Simulation summary

[DFT-r2SCAN] AgInZrF8 [Cc]: magnetization M = 0.00 μB per atom
[DFT-r2SCAN] MnHf3Ti7WO24 [P1] (remark: the magnetic order is undecided): magnetization M = 0.14 μB per atom
[DFT-r2SCAN] KC6Sb3 [P-3m1]: magnetization M = 0.00 μB per atom
[DFT-r2SCAN] La2NF [R-3m]: magnetization M = 0.00 μB per atom
[DFT-r2SCAN] HfTiNbSnB5 [P-6m2]: magnetization M = 0.00 μB per atom
[DFT-r2SCAN] alpha-zirconium monosilicide: magnetization M = 0.00 μB per atom
[r2SCAN+rVV10] α-arsenic telluride: magnetization M = 0.00 μB per atom
[DFT-PBEsol] MgSiO3 [C2/m]: magnetization M = 0.00 μB per atom
[r2SCAN+rVV10] BaHgSe2 [I4/mcm]: magnetization M = 0.00 μB per atom
[DFT-r2SCAN] KGd2Ru8Si4As4 [P4/mmm] (remark: the magnetic order is undecided): magnetization M = 0.00 μB per atom
[r2SCAN+rVV10] Ag4PbCd2SnS8 [P-4]: magnetization M = 0.00 μB per atom
[DFT-r2SCAN] CaHgSn [P63mc]: magnetization M = 0.00 μB per atom